With r²SCAN, we obtain for ZnBe2S3 (space group Fdd2) an average volume per atom of 16.1 Å³ per atom.

Calculations on orthorhombic Mg1 Sb2 (space group #33) with r2SCAN+rVV10 yield an average volume per atom of 35.6 Å³ per atom.